DFT results

HSE06 run on hexagonal CaPPt in P6_3/mmc finished: density of states within about 0.2 eV of the Fermi energy = 0.383 states/eV per atom
PBEsol run on tetragonal SiTa3 in I-4, (100)-oriented surface, 10.2 Å thin film finished: density of states within about 0.2 eV of the Fermi energy = 0.767 states/eV per atom
r2SCAN run on tetragonal HfRu3Sc2 in P4/mmm finished: density of states within about 0.2 eV of the Fermi energy = 0.546 states/eV per atom
r2SCAN run on tetragonal Ge2Pd2Sr in I4/mmm, (100)-oriented surface, 6.6 Å thin film finished: density of states within about 0.2 eV of the Fermi energy = 0.499 states/eV per atom
r2SCAN run on TaWMo2 in Imm2, (010) surface, 4.5 Å film finished: density of states within about 0.2 eV of the Fermi energy = 1.280 states/eV per atom
LDA run on cubic MnTa in Pm-3m, (110)-oriented surface, 8.6 Å thin film finished: density of states within about 0.2 eV of the Fermi energy = 0.915 states/eV per atom, spin polarization around the Fermi energy = -16.61 %, largest local spin magnetic moment μ_spin = 1.139 μ_B
LDA run on hexagonal As2Ca6Ni in P-62m, (10-10)-oriented surface, 6.8 Å thin film finished: density of states within about 0.2 eV of the Fermi energy = 0.670 states/eV per atom
HSE06 run on tetragonal Ga2Ti2Y in I4/mmm finished: density of states within about 0.2 eV of the Fermi energy = 0.549 states/eV per atom, spin polarization around the Fermi energy = 5.66 %, largest local spin magnetic moment μ_spin = 1.009 μ_B